| Crystal | Symmetry | Theory | Volume [Å³/atom] |
|---|---|---|---|
| Hf2SnS5Se | Cm | PET-MAD-S 1.6+D3(BJ) (machine-learned potential) | 23.1 |